Simulation summary

We ran DFT-LDA on BaZrO3 (perovskite, 8 f.u.) with N-for-O substitution (×2) and O vacancy (×1) (stress-free P1 cell, most stable ordering found, pseudocubic frame with a ≤ b ≤ c, single-domain state at 0 K, strain held fixed) (remark: not checked against measurements; functionals disagree on whether it's polar; the cell is polar, so this may be a frozen ferroelectric's response) and found that its differential permittivity along a averaged over fields from −1 to +1 MV/cm is 41.4, its induced polarization along the a axis at 1 MV/cm for the stiffer field polarity is 3.54 μC/cm², its stored energy density at 1 MV/cm along a (stiffer field polarity) is 1.76 J/cm³, its P_ind at 1 MV/cm along the more polarizable of +a and −a is 3.62 μC/cm² and its stored energy density at 1 MV/cm along a (softer field polarity) is 1.82 J/cm³. We ran DFT-LDA on the 8-formula-unit BaTiO3 perovskite supercell with 1 La substituted for Ba and 1 Ga for Ti (one SQS supercell relaxed to zero stress, R3m symmetry, a_pc ≤ b_pc ≤ c_pc, monodomain, fixed-strain response at T = 0 K) (remark: the same calculation in r2SCAN+rVV10 missed its lab check; seems to include a switch that may be irreversible; the cell is polar, so this may be a frozen ferroelectric's response) and found that its c-axis relative permittivity between −1 and +1 MV/cm is 199, its ΔP_c at 1 MV/cm (E ∥ c, stiffer sense) is 7.81 μC/cm², its stored energy per unit volume at 1 MV/cm applied along c in the stiffer sense is 3.38 J/cm³, its P(1 MV/cm) − P(0) along c in the softer sense is 27.28 μC/cm² and its energy stored per unit volume at 1 MV/cm with the field along c in the more easily polarised sense is 5.65 J/cm³. When a coherent periodic TiO2/GeO2 multilayer in the anatase structure with (100)-oriented layers (3 and 1 cation planes in turn, stress-free, space group Pmma, the ideal anatase cell's axes, single domain at 0 K and fixed strain) is calculated with r²SCAN+rVV10 with PBEsol's Born charges and ε∞ (remark: this method missed its lab check), the ε_r (E ⊥ layers, between ±1 MV/cm) is 31.9, the induced polarization P_ind (1 MV/cm, E ⊥ layers) is 2.74 μC/cm² and the energy-storage density W at E = 1 MV/cm (E ⊥ layers) is 1.37 J/cm³. When (Pb, Ta) co-doped rutile TiO2 with 1 Pb and 2 Ta on Ti sites in 16 formula units (most stable of the configurations considered, sp. gr. P1, a ≤ b (ideal rutile axes), single domain at 0 K, cell fixed at its stress-free shape and volume) is calculated with DFT-LDA (remark: the same calculation in r2SCAN+rVV10 missed its lab check; the rutile cell can't hold a distortion that may lower it; the cell is polar, so this may be a frozen ferroelectric's response; the gap is narrow, which makes responses unsure; undoped rutile TiO2 comes out much too soft), the c-axis relative permittivity between −1 and +1 MV/cm is 256, the ΔP_c at 1 MV/cm (E ∥ c, stiffer sense) is 21.18 μC/cm², the stored energy per unit volume at 1 MV/cm applied along c in the stiffer sense is 8.87 J/cm³, the P(1 MV/cm) − P(0) along c in the softer sense is 24.03 μC/cm² and the energy stored per unit volume at 1 MV/cm with the field along c in the more easily polarised sense is 9.49 J/cm³. When the anatase polymorph of TiO2 with substitution of 1 Ti by La and 1 O by Cl in every 16 formula units (lowest in energy of the arrangements tried, relaxed to σ_ij = 0, P1 space group, ideal anatase frame with a ≤ b, one domain, fixed-strain response at 0 K) is calculated with GGA-PBEsol (remark: the same calculation in r2SCAN+rVV10 missed its lab check; the cell is polar, so this may be a frozen ferroelectric's response), the differential permittivity along b averaged over fields from −1 to +1 MV/cm is 46.8, the polarization change ΔP along b under a field of 1 MV/cm applied in the stiffer sense is 3.96 μC/cm², the stored energy density U under an electric field of 1 MV/cm in the less polarizable sense along b is 1.93 J/cm³, the electric-field-induced polarisation under 1 MV/cm in the more polarisable sense of the b axis is 4.15 μC/cm² and the energy-storage density W at E = 1 MV/cm (E ∥ b, softer polarity) is 2.07 J/cm³. When Ruddlesden-Popper-type Sr4Ti3O10 with lead substituting for 4 of the strontium atoms in 2 formula units (minimum-energy arrangement found, unstressed, SG P1, Ruddlesden-Popper parent axes a ≤ b, single domain, T = 0 K, fixed strain) is calculated with GGA-PBEsol (remark: the same calculation in r2SCAN+rVV10 missed its lab check; the cell is polar, so this may be a frozen ferroelectric's response), the differential permittivity along a averaged over fields from −1 to +1 MV/cm is 123, the induced polarization along the a axis at 1 MV/cm for the stiffer field polarity is 10.68 μC/cm², the stored energy density at 1 MV/cm along a (stiffer field polarity) is 4.80 J/cm³, the P_ind at 1 MV/cm along the more polarizable of +a and −a is 10.90 μC/cm² and the stored energy density at 1 MV/cm along a (softer field polarity) is 4.88 J/cm³. When Zr-site co-substituted BaZrO3 perovskite (1 Mg + 1 W, 8-f.u. cell) (minimum-energy arrangement found, unstressed, SG C2/m, axes of the pseudocubic cell labeled a ≤ b ≤ c, single domain, T = 0 K, fixed strain) is calculated with r²SCAN+rVV10 with PBEsol's Born charges and ε∞ (remark: not checked against measurements; its symmetry isn't settled), the differential permittivity along b averaged over fields from −1 to +1 MV/cm is 75.8, the field-induced polarization along b at 1 MV/cm is 6.62 μC/cm² and the stored energy density ∫E dP from 0 to 1 MV/cm along b is 2.84 J/cm³. We ran DFT-LDA on SrZrO3 perovskite with 1 Sr on Zr sites and 1 oxygen vacancy per 8 f.u. (stress-free P1 cell, most stable ordering found, pseudocubic frame with a ≤ b ≤ c, single-domain state at 0 K, strain held fixed) (remark: not checked against measurements; the cell is polar, so this may be a frozen ferroelectric's response) and found that its differential permittivity along b averaged over fields from −1 to +1 MV/cm is 32.5, its polarization change ΔP along b under a field of 1 MV/cm applied in the stiffer sense is 2.75 μC/cm², its stored energy density U under an electric field of 1 MV/cm in the less polarizable sense along b is 1.37 J/cm³, its electric-field-induced polarisation under 1 MV/cm in the more polarisable sense of the b axis is 2.82 μC/cm² and its energy-storage density W at E = 1 MV/cm (E ∥ b, softer polarity) is 1.42 J/cm³. When perovskite BaTiO3 with 2 Ba replaced by Pb in a supercell of 8 formula units (1 SQS, σ = 0, Cm, a_pc ≤ b_pc ≤ c_pc, monodomain, 0 K, clamped lattice) is calculated with r²SCAN+rVV10 with PBEsol's Born charges and ε∞ (remark: this method missed its lab check; seems to include a switch that may be irreversible; the cell is polar, so this may be a frozen ferroelectric's response), the differential permittivity along b averaged over fields from −1 to +1 MV/cm is 253, the polarization change ΔP along b under a field of 1 MV/cm applied in the stiffer sense is 8.72 μC/cm², the stored energy density U under an electric field of 1 MV/cm in the less polarizable sense along b is 3.87 J/cm³, the electric-field-induced polarisation under 1 MV/cm in the more polarisable sense of the b axis is 35.94 μC/cm² and the energy-storage density W at E = 1 MV/cm (E ∥ b, softer polarity) is 7.17 J/cm³. We ran r²SCAN+rVV10 with PBEsol's Born charges and ε∞ on perovskite BaTiO3 with 1 Sr for Ba and 1 Zr for Ti in 8 formula units (one quasi-random cell, stress-free, space group R3m, pseudocubic axes a ≤ b ≤ c, single domain at 0 K and fixed strain) (remark: this method missed its lab check; the cell is polar, so this may be a frozen ferroelectric's response) and found that its c-axis relative permittivity between −1 and +1 MV/cm is 45.2, its ΔP_c at 1 MV/cm (E ∥ c, stiffer sense) is 3.45 μC/cm², its stored energy per unit volume at 1 MV/cm applied along c in the stiffer sense is 1.68 J/cm³, its P(1 MV/cm) − P(0) along c in the softer sense is 4.37 μC/cm² and its energy stored per unit volume at 1 MV/cm with the field along c in the more easily polarised sense is 2.31 J/cm³. When perovskite PbTiO3 with 4 Zr for Ti in 8 formula units (one quasi-random cell, stress-free, space group Cc, pseudocubic axes a ≤ b ≤ c, single domain at 0 K and fixed strain) is calculated with DFT-LDA (remark: the same calculation in r2SCAN+rVV10 missed its lab check; seems to include a switch that may be irreversible; the cell is polar, so this may be a frozen ferroelectric's response), the differential permittivity along a averaged over fields from −1 to +1 MV/cm is 413, the induced polarization along the a axis at 1 MV/cm for the stiffer field polarity is 9.47 μC/cm², the stored energy density at 1 MV/cm along a (stiffer field polarity) is 4.54 J/cm³, the P_ind at 1 MV/cm along the more polarizable of +a and −a is 63.53 μC/cm² and the stored energy density at 1 MV/cm along a (softer field polarity) is 13.40 J/cm³. When an anatase cell of 16 TiO2 units with 3 Sb and 1 Li occupying Ti positions (lowest in energy of the arrangements tried, relaxed to σ_ij = 0, C2 space group, ideal anatase frame with a ≤ b, one domain, fixed-strain response at 0 K) is calculated with DFT-LDA (remark: the same calculation in r2SCAN+rVV10 missed its lab check), the differential permittivity along b averaged over fields from −1 to +1 MV/cm is 33.4, the polarization change ΔP along b under a field of 1 MV/cm applied in the stiffer sense is 2.86 μC/cm², the stored energy density U under an electric field of 1 MV/cm in the less polarizable sense along b is 1.43 J/cm³, the electric-field-induced polarisation under 1 MV/cm in the more polarisable sense of the b axis is 2.87 μC/cm² and the energy-storage density W at E = 1 MV/cm (E ∥ b, softer polarity) is 1.43 J/cm³. When perovskite CaTiO3 with 1 In for Ti and 1 F for O in 8 formula units (lowest arrangement found, stress-free, space group P1, pseudocubic axes a ≤ b ≤ c, single domain at 0 K and fixed strain) is calculated with DFT-LDA (remark: the same calculation in r2SCAN+rVV10 missed its lab check; functionals disagree on how polar it is; the cell is polar, so this may be a frozen ferroelectric's response; r2SCAN+rVV10 overestimates undoped CaTiO3's permittivity), the differential permittivity along b averaged over fields from −1 to +1 MV/cm is 135, the polarization change ΔP along b under a field of 1 MV/cm applied in the stiffer sense is 9.25 μC/cm², the stored energy density U under an electric field of 1 MV/cm in the less polarizable sense along b is 3.83 J/cm³, the electric-field-induced polarisation under 1 MV/cm in the more polarisable sense of the b axis is 14.46 μC/cm² and the energy-storage density W at E = 1 MV/cm (E ∥ b, softer polarity) is 5.40 J/cm³. We ran GGA-PBEsol on Sr-site co-substituted SrHfO3 perovskite (1 La + 1 Na, 8-f.u. cell) (minimum-energy configuration among those sampled, fully optimized, Pm symmetry, a ≤ b ≤ c in pseudocubic notation, monodomain, clamped-cell response at 0 K) (remark: not checked against measurements) and found that its differential permittivity along b averaged over fields from −1 to +1 MV/cm is 30.2, its polarization change ΔP along b under a field of 1 MV/cm applied in the stiffer sense is 2.57 μC/cm², its stored energy density U under an electric field of 1 MV/cm in the less polarizable sense along b is 1.28 J/cm³, its electric-field-induced polarisation under 1 MV/cm in the more polarisable sense of the b axis is 2.59 μC/cm² and its energy-storage density W at E = 1 MV/cm (E ∥ b, softer polarity) is 1.30 J/cm³. When perovskite BaTiO3 with 2 La for Ba and 2 Ga for Ti in 8 formula units (one quasi-random cell, stress-free, space group Cm, pseudocubic axes a ≤ b ≤ c, single domain at 0 K and fixed strain) is calculated with DFT-LDA (remark: the same calculation in r2SCAN+rVV10 missed its lab check; seems to include a switch that may be irreversible; the cell is polar, so this may be a frozen ferroelectric's response), the differential permittivity along a averaged over fields from −1 to +1 MV/cm is 167, the induced polarization along the a axis at 1 MV/cm for the stiffer field polarity is 11.37 μC/cm², the stored energy density at 1 MV/cm along a (stiffer field polarity) is 4.44 J/cm³, the P_ind at 1 MV/cm along the more polarizable of +a and −a is 18.00 μC/cm² and the stored energy density at 1 MV/cm along a (softer field polarity) is 4.76 J/cm³. When Ti-site co-substituted CaTiO3 perovskite (1 Sc + 1 Ta, 8-f.u. cell) (stress-free P1 cell, most stable ordering found, pseudocubic frame with a ≤ b ≤ c, single-domain state at 0 K, strain held fixed) is calculated with GGA-PBEsol (remark: the same calculation in r2SCAN+rVV10 missed its lab check; functionals disagree on how polar it is; seems to include a switch that may be irreversible; the cell is polar, so this may be a frozen ferroelectric's response; r2SCAN+rVV10 overestimates undoped CaTiO3's permittivity), the differential permittivity along a averaged over fields from −1 to +1 MV/cm is 137, the induced polarization along the a axis at 1 MV/cm for the stiffer field polarity is 8.26 μC/cm², the stored energy density at 1 MV/cm along a (stiffer field polarity) is 3.71 J/cm³, the P_ind at 1 MV/cm along the more polarizable of +a and −a is 15.74 μC/cm² and the stored energy density at 1 MV/cm along a (softer field polarity) is 6.20 J/cm³.